Calculated properties

We ran PBEsol on a neutral cesium monovacancy (VCs) in Laves phase Bi₂Cs in Fd-3m (24-atom supercell) (remark: doubtful) and found that its density of states within about 0.4 eV of the Fermi energy is 0.361 states/eV per atom. When the (100) surface of LaCuOSe in P4/nmm (4.0 Å film) is calculated with PBEsol, the E_vac − E_CBM is 2.89 eV. We ran PBE on the CoIr (11-20) surface in R-3m (d_slab = 7.8 Å) (remark: doubtful) and found that its workfunction is 4.26 eV. We ran PBEsol on a neutral selenium monovacancy (VSe) (site 1 of 3) in a sheet of HfSSe (27-atom supercell, referenced to the pure elements) (remark: doubtful) and found that its formation energy is 2.96 eV. We ran PBEsol on a neutral fluorine interstitial (Fᵢ) in ReO3-type tungstia (32-atom supercell, W-rich conditions) (remark: doubtful: it includes the strain energy of another functional's geometry) and found that its formation energy is 0.73 eV. We ran PBEsol on As₂MgSn in R3m and found that its formation energy from the elements is -0.22 eV per atom. When the LiN₃Si₂ (110) surface in Cmc2₁ (d_slab = 4.6 Å) is calculated with LDA, the mean nearest-neighbour distance is 1.715 Å, the z_max − z_min of the slab's atomic positions is 3.535 Å and the minimum interatomic distance is 1.641 Å. When a 2D slab of GeSe₅Sn₂Te is calculated with MACE-MPA-0 (machine-learned potential), the formation energy from the elements is -0.23 eV per atom.